| formula | space group | theory | result |
|---|---|---|---|
| rock-salt magnesium monosulfide | Fm-3m | r2SCAN+rVV10 | calculated band gap 3.44 eV |
| Pr2O2S | P-3m1 | HSE06 | scattering efficiency of the strongest Raman line above 50 cm⁻¹ in HSE06 168.2 10⁻⁹ per cm and steradian; scattering efficiency of all the Raman lines above 50 cm⁻¹, longitudinal ones aside, in HSE06 453.3 10⁻⁹ per cm and steradian; share of the strongest Raman line in the spectrum's area, in HSE06 37 %; highest vibration at Γ, without the longitudinal shift, in HSE06 424 cm⁻¹ |
| gamma-magnesium orthogermanate | - | r²SCAN | lattice thermal conductivity along a at 300 K by the Boltzmann equation in r2SCAN 34.29 W/(m K); lattice thermal conductivity along b at 300 K by the Boltzmann equation in r2SCAN 34.29 W/(m K); lattice thermal conductivity along c at 300 K by the Boltzmann equation in r2SCAN 34.29 W/(m K); free path beyond which half of the heat is carried at 300 K by the Boltzmann equation in r2SCAN 116.6 nm; mean lattice thermal conductivity with one isotope of each element at 300 K by the Boltzmann equation in r2SCAN 35.81 W/(m K); share of the heat-carrying phonons' scattering that is by four-phonon collisions at 300 K by the Boltzmann equation in r2SCAN 2.5 % |
| Pr3Pd2Ge3 | Cmcm | r²SCAN | formation energy -0.97 eV/atom |